Compound & Symmetry & Case & Method & Remark & Result \\
\hline
amorphous HfO2 between TiN(001) electrodes with 5.2 more O per nm² & - & Ti atom (bonded to 5 N at 1.97 to 2.14 Å; 2.3 Å from the defect's centre; in the electrode's outer plane) at an O vacancy (2.1 Å into the amorphous HfO2 from the electrode's outer plane) in a stack & r2SCAN & one small model of the interface; the stack has a lower, rebuilt form; includes a wider rearrangement of the stack; atoms move off their sites & Bader charge on Ti in the ground state 1.92 e \\
α-cristobalite SiO2(101) with a surface Si–CH3 density of 4.9 nm⁻² & - & O atom (bonded to C and Si of the surface) of reacted atomic O (turned into CH3O (with CH3 from the slab, on Si)), coverage = 0.61/nm2 & PBEsol ΔSCF on r2SCAN+rVV10 geometries & not checked against measurements; other products may be lower & oxygen 1s core-electron binding energy shift (ΔCEBE) from O bonded to 2 H in gaseous H2O -2.56 eV \\
amorphous In-Ga-Zn-O (In:Ga:Zn = 1:2:1) & - & O atom (neighbours Ga at 1.82 Å (which has 4 O), In at 2.11 Å (5 O), In at 2.14 Å (4 O); 3.98 Å from the defect) at an O vacancy holding one H (charge 0; as H on metal; the missing O was bonded to 1 In, 1 Ga and 1 Zn; nearest metals Ga at 1.8 Å, In at 2.1 Å, Zn at 2.5 Å, Ga at 2.9 Å and Zn at 3.1 Å) & HSE06 on r2SCAN geometries & not checked against measurements; a learned potential made the glass; it may ionize in a larger cell; this form is never the stable one in HSE06 & ¹⁷O isotropic hfcc -111 MHz; smallest-magnitude principal component of the oxygen-17 hyperfine interaction -102 MHz; principal ¹⁷O HFCC (middle in magnitude) -103 MHz; principal ¹⁷O hyperfine coupling constant of largest magnitude -129 MHz \\
Mg2Cu & Fddd & r2SCAN structure, axes a < b < c & PBEsol & - & mean Fermi velocity v_F 9.18 ×10⁵ m/s \\
the gas-phase dissociation YCl2(NHMe) → YCl(NHMe) + Cl & - & - & B2GP-PLYP-D3(BJ)//ωB97X-D3(BJ) & not checked against measurements & bond dissociation energy at 0 K 5.35 eV \\
SiH(NMe2)3 adsorbed on bare θ-TaN(0001), ending in Ta & - & coverage 1.12 per nm², reacted: split into SiC6H17N3 (on Ta) and 2 × H (on Ta), 1 Si-H and 1 C-H bonds opened & vdW-DF2 & the same calculation in r2SCAN+rVV10 missed its lab check; the surface is metastable, as it has a lower form; other products may be lower & E_ads for reactive adsorption from the gas phase (negative if exothermic) -4.10 eV \\
decomposition of adsorbed Co(C2H4)Cl to adsorbed CoCl and adsorbed C2H4 on the Co(0001) surface & - & - & r2SCAN+rVV10//rev-vdW-DF2 & the same calculation in rev-vdW-DF2 missed its lab check & barrier height from the adsorbed reactant to the transition state 0.17 eV \\
W-doped 2H-MoS2 monolayer (free-standing) with W replacing Mo and a neighbouring adsorbed H atom & - & - & HSE06 & such sites, shapes and spins missed their lab check & M_tot (spin only, q = +1) 0.0 Bohr magnetons; nearest-neighbor W–S distance in charge state +1 2.38 angstrom; Bader charge on W (q = +1) 1.48 e; nearest-neighbor H–S distance in charge state +1 1.35 angstrom; perpendicular height of the H atom above the sheet's outermost atomic plane for q = +1 1.26 angstrom; Bader charge on H (q = +1) 0.11 e \\
gas-phase reaction Ge(iPr)Cl3 → GeHCl3 + propene & - & - & ωB97M(2)//PBE0-D3(BJ) & not checked against measurements & reaction enthalpy change, ΔH_rxn (298 K) 137.8 kJ/mol \\
hafnium silicate & I4_1/amd & H_i–N_O pair, charge -1, spin 1/2, about C1 symmetry, nucleus: O with 1 Si at 1.61 Å and 2 Hf at 2.18 to 2.19 Å, 2.19 Å from the atom with the most spin & r2SCAN on HSE06 geometries & this charge is never the stable one; in a test radical the isotropic part was over 25% off the all-electron value & Fermi contact hyperfine coupling a_iso of ¹⁷O 2.68 MHz; anisotropic ¹⁷O hyperfine coupling constant b (A∥ = a + 2b) -0.78 MHz \\
a free-standing (100) film of 6 cation layers cut from rutile (P42/mnm) TiO2 & - & bare & r2SCAN+rVV10 & not checked against measurements & layer-averaged cation Bader charge (cation layer 1 from the surface, mean of top and bottom) 2.27 e; layer-averaged cation Bader charge (cation layer 2 from the surface, mean of top and bottom) 2.35 e; layer-averaged cation Bader charge (cation layer 3 from the surface, mean of top and bottom) 2.36 e \\
cuprous oxide & Pn-3m & Si_i defect & HSE06 & a lower state may be missing; a charge may not be stable; a further charge may be stable; this method missed its lab check & upper limit of the stable charge-state range 2 e \\